DFT results

At the DFT-r2SCAN level, NiMnVS₄ in Imma shows a theoretical band gap of 0.00 eV. At the DFT-HSE06 level, Rb3Na2PuF9 in P-3m1 shows a theoretical band gap of 3.86 eV. At the r2SCAN+U level, BaWF₇ in P2₁/c shows a theoretical band gap of 2.19 eV. According to r2SCAN+rVV10, CsPa₂S₅ in Immm has a theoretical band gap of 0.00 eV. At the DFT-HSE06 level, SrZnPoO₅ in C2/c shows a theoretical band gap of 2.04 eV. According to DFT-HSE06, CuSbSe in P213 has a theoretical band gap of 0.00 eV. At the DFT-HSE06 level, Ca₃BiTe in Cmce shows a theoretical band gap of 0.58 eV. According to DFT-HSE06, ScAgAu₄ in C2/m has a theoretical band gap of 0.00 eV. At the DFT-r2SCAN level, NaPuWO₄(SeO₄) in I4̄ shows a theoretical band gap of 0.57 eV. At the DFT-HSE06 level, K2MnBr2Cl2 in Immm shows a theoretical band gap of 4.66 eV. At the DFT-HSE06 level, RbLiCu2(SO4)2(OH)·H2O in Cm shows a theoretical band gap of 0.76 eV. According to DFT-HSE06, Ra₄AcIr₃O₁₂ in C2/m has a theoretical band gap of 1.32 eV.